Compound	Symmetry	Case	Functional	Remark	Result
4H-SiC(0001) with a monolayer of OH (one on each top Si site)	-	C atom (in C6H18N3Ti; bonded to 3 H and N; one of 6 alike) of the adsorbed product of the step O-H* + Ti(NMe2)4 → O-Ti(NMe2)3* + HNMe2, θ = 1.02 nm⁻²	PBEsol ΔSCF on r²SCAN+rVV10 geometries	its lab check passed, but had no case like this; an idealized termination; the product may have lower forms	binding energy Eb of the carbon 1s level with respect to the vacuum level of the surface without adsorbates (calibrated to one measured line) 290.42 eV; carbon 1s core-electron binding energy shift (ΔCEBE) from the same level in the substrate 2.55 eV
Br-covered Mo(100) at a coverage of 10.1 Br atoms/nm², starting from the clean surface	-	removal of one surface atom as MoBr4(g), periodic surface cell, 0.79 nm² in area	r²SCAN+rVV10	not checked against measurements; an upper bound; r2SCAN+rVV10's magnetism here may be an artefact	minimum removal energy over the sites sampled, any ligands coming from the surface 5.57 eV
rock salt AlN with In on 8.33% of the cation sites and Y on 8.33% of the cation sites	-	stress-free, one quasi-random Al40In4Y4N48 cell	r²SCAN+rVV10	-	average Bader charge per Al atom 2.53 e; average Bader charge per Y atom 1.98 e; average Bader charge per In atom 1.70 e; average Bader charge per N atom -2.41 e
indium gallium oxide (amorphous, 1 In per 5 Ga)	-	O atom (bonded to 2 In and 2 Ga; 3.28 Å from the defect) at an O vacancy (charge 0; the missing O was bonded to 3 Ga; nearest metals Ga at 1.4 Å, Ga at 1.8 Å, Ga at 2.2 Å, Ga at 3.4 Å and Ga at 3.4 Å)	HSE06 on r²SCAN geometries	such values missed their lab check; a learned potential made the glass	C_Q(¹⁷O) -2.19 MHz
diffusion of the pair of substitutional Al and a vacancy on Si sites along the (114)[1-10] symmetric tilt grain boundary in C11b MoSi2	-	-	DFT (r2SCAN)	not checked against measurements	migration activation energy Ea,m parallel to [1-10] 2.09 eV; migration activation energy Ea,m parallel to [22-1] 3.46 eV; lowest activation energy for migration along the boundary minus that in the bulk 1.49 eV; migration barrier in the easiest direction minus the bulk's, plus the segregation energy -0.93 eV
(0001) face of wurtzite-structure ZnO after hydroxylation, carrying 5.6 OH bridges per nm²	-	C atom (in C5H15N2Sn; bonded to 3 H and Sn) of the adsorbed product of the step O-H* + SnMe(NMe2)3 → O-SnMe(NMe2)2* + HNMe2, θ = 0.92 nm⁻²	HSE06 ΔSCF on r²SCAN+rVV10 geometries	not checked against measurements; the slab has an unscreened polarization field; the product may have lower forms	core-level C 1s binding-energy shift (relative to C bonded to 3 H and Sn in gaseous SnMe(NMe2)3) -3.02 eV
gallium nitride (GaN)	-	Fe-As pair (FeGa–AsN), charge 0, spin 5/2, about C3v symmetry, nucleus: Ga with 4 N at 1.93 to 1.97 Å, 2.89 Å from the atom with the most spin, mean of 3 alike	PBEsol on HSE06 geometries	the isotropic part lacks core polarization	isotropic hf interaction constant a of ⁶⁹Ga 7.91 MHz; b(⁶⁹Ga) (axial hf term, A∥ = a + 2b) 0.95 MHz
ZrSiO4	I41/amd	Li on Si's site	r²SCAN with HSE06 band edges + a polaron self-interaction correction	an unsure finite-size correction; such peaks were too low in GaN	vertical emission energy for radiative electron capture by the -2 state 2.76 eV
tetragonal iridium oxide (IrO2)	P4_2/mnm	migration of the Os interstitial	DFT (r2SCAN)	not checked against measurements; a structure wasn't relaxed in its final electronic state	energy barrier for migration parallel to [001] 0.39 eV; Em (3D) 1.59 eV; formation energy of the highest transition state for Os migration, referenced to bulk Os 5.99 eV; energy of the true interstitial relative to the lowest-energy configuration, in which it occupies a host site 0.19 eV; migration barrier for purely interstitial diffusion, without occupying a host lattice site 0.20 eV
Ge(110), with one H on each top Ge atom	-	etch step (*Ge)(*GeH)2Ge• + SF4(g) → (*Ge)(*GeH)2GeF + SF3(g) (the dangling bond taking F from SF4), 1.36 nm² cell	r²SCAN+rVV10	-	Ge-F distance at the transition state (a bond that the reaction forms) 2.35 Å; scissile F–S bond length in the transition structure 1.88 angstrom; lower-bound value of the transition structure's imaginary frequency 261 cm-1
Si(111), with one OH on each top Si atom	-	reaction O-H* + AlMe3 → O-AlMe2* + CH4 (first ligand exchange), simulation box cross-sectional area: 1.15 nm2	transition-state theory on rev-vdW-DF2//r²SCAN+rVV10	r2SCAN+rVV10 missed its lab check on barriers	common logarithm of the reaction rate in s⁻¹ per open site under 1 Torr of reactant gas at 300 °C 4.6; common logarithm of the reaction rate in s⁻¹ per open site under 1 Torr of reactant gas at 400 °C 3.8; base-10 logarithm of the forward reaction rate constant (s⁻¹) from the adsorbed complex at 100 °C 7.7; base-10 logarithm of the forward reaction rate constant (s⁻¹) from the adsorbed complex at 200 °C 8.8; base-10 logarithm of the forward reaction rate constant (s⁻¹) from the adsorbed complex at 300 °C 9.5; base-10 logarithm of the forward reaction rate constant (s⁻¹) from the adsorbed complex at 400 °C 10.0
Si0.5Ge0.5(100)-(2×1) slab whose dimer atoms each carry one Cl	-	C atom (in C5H5; bonded to H and 2 C; one of 3 alike) of reacted MgCp2 (turned into C10H10ClMg (with Cl from the slab, on Cl and Si)), θ = 0.82 nm⁻²	r²SCAN on r²SCAN+rVV10 geometries	one random arrangement of the alloy; other products may be lower; less sure, as electrons probably drifted into a level that the hole pulls down	final-state partial charge on C from Bader analysis, including the charge of the core hole -1.20 e; increase in the adsorbate's Bader electron population with the core hole (an overestimate of the charge transfer) 0.29
monoclinic zirconia	P2_1/c	N-La pair (NO–LaZr), charge +3, spin 1/2, on the O site with 3 Zr at a mean 2.09 Å, about C1 symmetry, nucleus: Zr with 7 O at 2.02 to 2.30 Å and 1 N at 2.58 Å, 2.58 Å from the atom with the most spin	hybrid DFT (HSE06)	the isotropic part is numerically unsure by about 3 MHz; the isotropic part lacks core polarization	isotropic hyperfine parameter a for zirconium-91 -11.3 MHz
gallium zinc oxide (amorphous, 1 Ga per 2 Zn)	-	O atom (bonded to 2 Ga and 1 Zn; 3.51 Å from the defect) at an O vacancy (charge 0; the missing O was bonded to 1 Ga and 3 Zn; nearest metals Zn at 1.5 Å, Ga at 1.7 Å, Zn at 2.2 Å, Zn at 2.2 Å and Zn at 3.3 Å)	HSE06 on r²SCAN geometries	such values missed their lab check; a learned potential made the glass	C_Q(¹⁷O) 5.71 MHz
H3PO4-aided aqueous reaction of water with the SiGe model cluster Ge(SiH3)2(OH)-SiH3 that breaks the Ge–Si bond	-	microsolvated by 3 additional H2O, c(etchant) = 1 mol/L, direct path without an adduct	r²SCAN-D4/SMD//B3LYP-D4	this method missed its lab check; ωB97M-V's barriers for Ge and SiGe are far above those from measured etch rates	free energy of activation ΔG_act (25 °C, max. rise from reactants or any prior minimum) 160.1 kJ/mol; log10 k (Eyring, per bond, k in s⁻¹, 25 °C, 1 M etchant) -15.3
one adsorbed titanium atom at a step with a triangular microfacet (B type) on the (0001) surface of hafnium	-	-	transition-state theory on r²SCAN+rVV10 with PBEsol's prefactor	this method missed its lab check on barriers; functionals disagree on its spin; the slab's magnetism may be an artefact; only a scale, as the barrier is under 3 kT	k_edge per path for hopping along the step foot (T = 100 °C) 1.4e+11 s⁻¹; k_edge per path for hopping along the step foot (T = 250 °C) 3.2e+11 s⁻¹; k_edge per path for hopping along the step foot (T = 400 °C) 4.9e+11 s⁻¹
pristine α-Al2O3(0001)	-	F atom (in C5HF6O2; bonded to C; one of 6 alike) of reacted hexafluoroacetylacetone (enol) (split into C5HF6O2 (on Al) and H (on O)), θ = 0.73 nm⁻²	HSE06 ΔSCF on r²SCAN+rVV10 geometries	not checked against measurements; other products may be lower	core-level F 1s binding-energy shift relative to F bonded to C in gaseous Hhfac, a mean over 6 such atoms -0.71 eV
Al0.25Ga0.75N(0001)–Al2O3 interface structure	-	Al atom (bonded to 1 H at 1.78 Å, 3 O at 1.83 to 2.17 Å and 1 N at 1.91 Å; 1.9 Å from the defect's centre; 1.1 Å into the amorphous Al2O3 from the interface at the N face (000-1) of Al0.25Ga0.75N) at an O vacancy (charge 0; 1.7 Å into the amorphous Al2O3 from the interface at the N face (000-1) of Al0.25Ga0.75N) in a stack	HSE06 ΔSCF	atoms' shifts narrowly missed their lab check; one small model of the interface; the glass has partly ordered; atoms move off their sites; a bond of the stack has broken; the frozen core made Al's shifts 12% off in test molecules; includes this model's interface dipole	ΔEB(Al 2p) with respect to the mean EB inside the Al0.25Ga0.75N without the defect 1.70 eV
H loss from AlH(CH3)2* to give Al(CH3)2* and H* on the Al-terminated (001) facet of θ-CuAl2 already covered by 9.6 Cl adatoms per nm²	-	slab area 1.46 × 10⁻¹⁴ cm² per cell	RPBE//rev-vdW-DF2	the layer has a lower arrangement that the search missed; the surface itself rearranges; the layer rearranges into a higher form than its reference, and a lower one may exist; may include a further rebuilding of the surface; any barrier to entering the layer is left out	transition-state energy relative to the gas-phase reactant -0.13 eV
monoclinic hafnium oxide	P2_1/c	W-Ba pair (WHf–BaHf), charge-state-specific ground-state geometry	hybrid DFT (HSE06)	the supercell may bias an open shell's anisotropy; its two charges lie on unlike sites or axes; it may have changed its form; not checked against measurements	CTL (-1/-2) referenced to the valence band edge, -2% in-plane biaxial strain on (001) 4.173 eV
amorphous In-Ga-Zn oxide (In:Ga:Zn = 5:1:3)	-	Zn atom (neighbours O at 1.96, 1.97 and 2.01 Å; H at 1.66 Å; nearest metal Zn at 2.75 Å; 1.66 Å from the defect) at an O vacancy holding one H (charge -1; as H on metal; the missing O was bonded to 2 In and 2 Zn; nearest metals Zn at 1.7 Å, Zn at 2.0 Å, In at 2.3 Å, In at 2.4 Å and Ga at 3.5 Å)	HSE06 on r²SCAN geometries	such values missed their lab check; a learned potential made the glass; it may ionize in a larger cell; metals trap two of the electrons, and in HSE06 such forms are almost never as stable as charge +1	zinc-67 quadrupolar coupling C_Q 9.3 MHz; asymmetry parameter η of the electric field gradient tensor 0.05
the gas-phase ligand exchange Rh(EtCp)(chd) + Al(CH3)3 → Rh(CH3)(chd) + Al(EtCp)(CH3)2	-	chd: 1,3-cyclohexadiene	r²SCAN-D4//ωB97X-D3(BJ)	not checked against measurements	enthalpy of the singlet transition state for step 1 of 2 relative to the separated reactants at 298 K 44.6 kJ/mol
interstitial H near the interface of orthorhombic HfO2(100) on amorphous Al2O3	-	1.5 Å into the orthorhombic HfO2 from interface 1, bonded to 1 Hf + 1 O at charge +1, bonded to 2 Hf at charge -1	hybrid DFT (HSE06)	one site in one model; the H stays a proton, with its electrons on the stack's own atoms	total spin magnetic moment (q = 0) 1 μ_B; nearest-neighbour distance of the H atom (H–O), q = 0 1.002 angstrom; IAO atomic charge of H for the defect in charge state 0 0.32 e; largest atomic Hirshfeld spin population, on Hf, charge state 0 0.22 μ_B
Zr/Au(100) (single adatom)	-	-	r²SCAN+rVV10	the adatom is metastable, as it's lower once it enters or rearranges the surface	adatom–surface-atom exchange energy -1.268 eV